DFT results

Ag11Sb (space group Cmcm) was studied in DFT-r2SCAN, where its ΔHf equals 0.0 eV per atom.